We ran HSE06 + transition-state theory with a kT/h prefactor on an O vacancy near the interface in HfO2/SiO2/Si(110) (0.5 Å into the amorphous SiO2 from interface 1, the upper (110) face of Si against SiO2, total charge +1, reaction: among the atoms of Si-H-Si, a step that breaks Si-H and forms Si-Si and O-H) (remark: one path at one site in one model; a more direct path may be much lower; more than one step, with one saddle converged; the products have a lower arrangement; not checked against measurements) and found that its log10 of the ZPE-corrected reverse rate constant in s⁻¹ at 125 °C is -1.7 and its log10 of the ZPE-corrected reverse rate constant in s⁻¹ at 400 °C is 4.5.